DFT results

formula  case  method  remark  ¹⁷O quadrupole coupling C_Q (eQV_zz/h) [MHz]
amorphous InGaZnO4 of low density (4.75 g/cm³)  O atom (bonded to 2 In and 1 Ga at 1.84 to 2.14 Å), defect-free, quenched sample 1  LAK on r²SCAN geometries  such values missed their lab check; a learned potential made the glass  4.08